r²SCAN+rVV10 gives bilayer ZrNI (remark: this method failed a lab check: normal stiffness) a normal stiffness of 37.1 GPa/nm. r²SCAN+rVV10 with HSE06 band edges gives the Ta₂O₅ (100)/BaSiN₂ (010) heterojunction a valence band lineup (Ta₂O₅ measured from BaSiN₂) of -4.14 eV and a conduction band lineup (Ta₂O₅ measured from BaSiN₂) of -3.59 eV. r²SCAN+rVV10 with HSE06 band edges predicts that Cd (0001)/monolayer α-In₂Se₃ (octahedral In down) (remark: this method failed a lab check: a barrier's change between two contacts, against spectra) has an n-type barrier height of -0.581 eV and a p-type barrier height of 2.12 eV. r²SCAN+rVV10 with HSE06 band edges gives an YB₂ (112̄0)/ThCu₂P₂ (101̄1) stack (remark: this method failed a lab check: a barrier's change between two metals on one substrate) an n-type barrier height of -0.142 eV and a p-type barrier height of 0.491 eV. r²SCAN with HSE06 band edges predicts that Ni3Mo on amorphous ZrO2 (remark: a learned potential made the glass; doubtful) has a p-type barrier height of 3.53 eV. r²SCAN+rVV10 with HSE06 band edges gives Fm-3m Mg2Ge(110) on Fm-3m PbSe(110), fit 3 a valence band lineup (Mg₂Ge measured from PbSe) of 0.812 eV and a conduction band lineup (Mg₂Ge measured from PbSe) of 0.923 eV. r²SCAN+rVV10 gives NdB₆ (111) on Lu (0001) a W_sep of 2.53 J/m², a shortest film–substrate distance of 2.39 Å and a work function of NdB₆ minus that of Lu of 0.344 eV. r²SCAN+rVV10 predicts that NiSi (011) on Ba₃P₁₄ (010) (remark: this method failed a lab check: work of separation) has a W_sep of 0.994 J/m². r2SCAN predicts that orthorhombic Ni₄YSi (Cmmm, no. 65) has a modulus of rigidity (G) of 79 GPa and a modulus of elasticity of 206 GPa. r2SCAN gives VCo4Ga3 (I4/mmm) (remark: the magnetic order is undecided) a largest atomic magnetic moment of 1.05 μB, a net magnetization of 0.00 T, an absolute DOS spin polarization at E_F of 0.00 % and a magnetic energy difference ΔE = E_other − E_FM (lowest-energy other order) of -3 meV per magnetic atom. r²SCAN+rVV10 predicts that body-centered cubic W (111) on Sb₂Se₃ (100) (remark: this method failed a lab check: work of separation) has a W_sep of 2.68 J/m². r²SCAN+rVV10 with HSE06 band edges predicts that a Cu (110)/MgMoO₄ (010) stack (remark: this method failed a lab check: a barrier's change between two metals on one substrate) has an n-type barrier height of 0.950 eV and a p-type barrier height of 4.17 eV. r2SCAN gives FeSi-type ZrSb an average volume per atom of 22.8 Å³ per atom. r²SCAN+rVV10 with HSE06 band edges predicts that the Na₂PtO₂ (001)/CaF₂ (110) heterojunction has a valence band lineup (Na₂PtO₂ measured from CaF₂) of 5.80 eV and a conduction band lineup (Na₂PtO₂ measured from CaF₂) of -0.502 eV. r2SCAN predicts that the amorphous ZrO₂–W₃Os interface (remark: a learned potential made the glass; this method failed a lab check: effective work function on HfO₂) has an effective metal work function of 4.17 eV. r²SCAN+rVV10 with HSE06 band edges predicts that P6/mmm AlB2(0001) on Fd-3m La2Zr2O7(110) (remark: this method failed a lab check: a barrier's change between two metals on one substrate) has an n-type barrier height of 1.32 eV and a p-type barrier height of 4.23 eV. r²SCAN+rVV10 with HSE06 band edges predicts that Cu (110)/monolayer SnO (remark: this method failed a lab check: a barrier's change between two contacts, against spectra) has an n-type barrier height of 1.62 eV and a p-type barrier height of 2.36 eV. r²SCAN+rVV10 gives Fm-3m CsF(100) on P42/mnm SnO2(110), fit 2 a W_sep of 0.681 J/m², a shortest film–substrate distance of 1.98 Å and an interface dipole potential of -1.73 eV. r2SCAN gives hexagonal Ti₄GeN₃ (P6₃/mmc, no. 194) a bulk modulus B of 225 GPa. r²SCAN+rVV10 with HSE06 band edges predicts that a TiAl₃ (001)/Ba₂ZnO₃ (001) stack (remark: this method failed a lab check: a barrier's change between two metals on one substrate) has an n-type barrier height of 1.02 eV and a p-type barrier height of 3.45 eV. r²SCAN+rVV10 with HSE06 band edges gives the KZnF₃ (110)/ScAl₃N₄ (010) [wurtzite (11-20)] heterojunction a valence band lineup (KZnF₃ measured from ScAl₃N₄) of -2.27 eV and a conduction band lineup (KZnF₃ measured from ScAl₃N₄) of -0.933 eV. r²SCAN+rVV10 with HSE06 band edges predicts that I-4 ZnIn2Te4(100) on Fd-3m ZnGa2O4(100) has a valence band lineup (ZnIn₂Te₄ measured from ZnGa₂O₄) of 3.92 eV and a conduction band lineup (ZnIn₂Te₄ measured from ZnGa₂O₄) of 0.946 eV. r²SCAN+rVV10 predicts that LiBr (100) on MgS (100) has a W_sep of 0.281 J/m², a shortest film–substrate distance of 2.42 Å and an interface dipole potential of 0.129 eV. r²SCAN+rVV10 predicts that Sc₄C₃ (100) on LiCl (100) has a W_sep of 0.672 J/m², a shortest film–substrate distance of 2.26 Å and an interface dipole potential of 0.208 eV.